Calculated properties

## amorphous In-Ga-Zn-O (In:Ga:Zn = 1:3:6), Zn atom (neighbours O at 1.85, 1.88 and 1.91 Å; nearest metal Zn at 3.04 Å; 2.62 Å from the defect) at an O vacancy (charge +2; the missing O was bonded to 1 Ga and 3 Zn; nearest metals Ga at 2.1 Å, Zn at 2.4 Å, Zn at 2.4 Å, Zn at 2.6 Å and Zn at 2.9 Å)
r²SCAN results
remark: such values missed their lab check; a learned potential made the glass; includes a lasting rearrangement of the glass
electric quadrupole interaction constant C_Q(⁶⁷Zn): 58.7 MHz
quadrupolar asymmetry: 0.10

## glassy InGaZnO4, Zn atom (bonded to 4 O; 3.00 Å from the defect) at an O vacancy holding one H (charge +1; as H on metal; the missing O was bonded to 3 In and 1 Zn; nearest metals Zn at 2.1 Å, In at 2.1 Å, In at 2.6 Å, In at 2.8 Å and Ga at 3.0 Å)
LAK on r2SCAN geometries results
remark: such values missed their lab check; a learned potential made the glass; the structure isn't a minimum in HSE06
electric quadrupole interaction constant C_Q(⁶⁷Zn): -20.6 MHz

## amorphous In-Ga-Zn-O (In:Ga:Zn = 5:1:3), Zn atom (bonded to 4 O; 2.71 Å from the defect) at an O vacancy holding two H (charge +2; as one H on metal and a hydroxyl; the missing O was bonded to 3 In and 1 Zn; nearest metals In at 2.1 Å, In at 2.1 Å, In at 2.6 Å, Zn at 2.7 Å and In at 3.6 Å)
r²SCAN results
remark: such values missed their lab check; a learned potential made the glass; includes a lasting rearrangement of the glass
electric quadrupole interaction constant C_Q(⁶⁷Zn): -23.9 MHz
quadrupolar asymmetry: 0.84

## amorphous In-Ga-Zn oxide (In:Ga:Zn = 3:1:2), Zn atom (bonded to 4 O; 3.66 Å from the defect) at an O vacancy (charge 0; the missing O was bonded to 3 In and 1 Zn; nearest metals Zn at 1.6 Å, In at 1.9 Å, In at 2.5 Å, In at 2.9 Å and In at 3.1 Å)
LAK on r2SCAN geometries results
remark: such values missed their lab check; a learned potential made the glass; it may ionize in a larger cell
electric quadrupole interaction constant C_Q(⁶⁷Zn): 31.4 MHz

## amorphous In-Ga-Zn-O (In:Ga:Zn = 1:1:4), Zn atom (bonded to 4 O at 2.00 to 2.07 Å), defect-free, quenched sample 1
r²SCAN results
remark: such values missed their lab check; a learned potential made the glass
electric quadrupole interaction constant C_Q(⁶⁷Zn): 16.3 MHz
quadrupolar asymmetry: 0.74

## amorphous indium-zinc oxide (1:3 In:Zn), Zn atom (bonded to 4 O at 1.96 to 2.01 Å), defect-free, quenched sample 3
r²SCAN results
remark: such values missed their lab check; a learned potential made the glass
electric quadrupole interaction constant C_Q(⁶⁷Zn): 8.8 MHz
quadrupolar asymmetry: 0.71

## amorphous In-Ga-Zn-O (In:Ga:Zn = 3:1:1), Zn atom (bonded to 4 O at 1.91 to 2.03 Å) (the lower in coupling of 2 such), defect-free, quenched sample 1
LAK on r2SCAN geometries results
remark: such values missed their lab check; a learned potential made the glass
electric quadrupole interaction constant C_Q(⁶⁷Zn): -21.8 MHz

## amorphous Ga-Zn oxide (Ga:Zn = 1:5), Zn atom (bonded to 4 O; 3.49 Å from the defect) at an O vacancy holding one H (charge +1; as H on metal; the missing O was bonded to 1 Ga and 3 Zn; nearest metals Zn at 1.5 Å, Zn at 2.1 Å, Zn at 2.1 Å, Ga at 2.4 Å and Zn at 3.4 Å)
r²SCAN results
remark: such values missed their lab check; a learned potential made the glass
electric quadrupole interaction constant C_Q(⁶⁷Zn): 26.1 MHz
quadrupolar asymmetry: 0.43